Calculated properties

Within GGA-PBE, IrNi2Si6 in No. 71 is found to have a formation energy of -0.42 eV/atom.

Ga3P2As in No. 44 was studied in PBE+D3 (remark: doubtful: it includes the strain energy of another functional's geometry), where its formation energy equals -0.40 eV/atom.

Within LDA, CdRuPSb in R3m (remark: doubtful: it includes the strain energy of another functional's geometry) is found to have a formation energy of 0.15 eV/atom.

Ni9Ga3C in No. 123 was studied in PET-OMat-S (machine-learned potential), where its formation energy equals -0.23 eV/atom.

Within GGA-PBEsol, Ta2NbPO2 in No. 6 is found to have a formation energy of -1.27 eV/atom.

Within SevenNet-l3i5 (machine-learned potential), In2SbF in P4/nmm is found to have a formation energy of -0.88 eV/atom.

Within GGA-PBE, PbCd3Se4 in No. 160 is found to have a formation energy of -0.55 eV/atom.

RuPtGeSi in P21 was studied in PET-OMat-S (machine-learned potential), where its formation energy equals -0.39 eV/atom.

YScGaN3 in No. 8 was studied in GGA-PBE (remark: doubtful: it includes the strain energy of another functional's geometry), where its formation energy equals -1.13 eV/atom.

Within LDA, ordered NbS0.75Se0.75Te0.5 in No. 156 (remark: doubtful: it includes the strain energy of another functional's geometry) is found to have a formation energy of -0.95 eV/atom.

NaNiF3 in Cmcm was studied in GGA-PBEsol, where its formation energy equals -2.08 eV/atom.

Within GGA-PBE, Cr6RuIrN2 in No. 123 is found to have a formation energy of -0.23 eV/atom.

PbFeO2 in P4/mmm was studied in GGA-PBE, where its formation energy equals -0.94 eV/atom.

Sc5In2N7 in No. 166 was studied in MACE-MPA-0 (machine-learned potential), where its formation energy equals -1.30 eV/atom.

CaRhO2S in No. 123 was studied in MACE-MPA-0 (machine-learned potential), where its formation energy equals -1.16 eV/atom.

Within GGA-PBE, MnPdNiGe in No. 216 is found to have a formation energy of -0.23 eV/atom.

Cu2ScGaO4 in No. 44 was studied in SevenNet-0 (machine-learned potential), where its formation energy equals -1.87 eV/atom.

Within PET-OMat-S (machine-learned potential), In3P2As in No. 119 is found to have a formation energy of -0.23 eV/atom.

Ba2BiNbO6 in I4/m was studied in MACE-MPA-0 (machine-learned potential), where its formation energy equals -2.58 eV/atom.

Within GGA-PBEsol, Hf3Si3P8 in No. 5 is found to have a formation energy of -0.38 eV/atom.

Within GGA-PBE, lead zirconate (PbZrO3) in No. 38 is found to have a formation energy of -2.50 eV/atom.

Within PET-OMat-S (machine-learned potential), Mn3IrN in Pm-3m is found to have a formation energy of -0.28 eV/atom.

Within MACE-MPA-0 (machine-learned potential), ordered GeHf0.5Ti0.5O3 in No. 38 is found to have a formation energy of -2.43 eV/atom.

germanium carbide (GeC) in No. 194 was studied in PET-OMat-S (machine-learned potential) (remark: doubtful: it includes the strain energy of another functional's geometry), where its formation energy equals 0.83 eV/atom.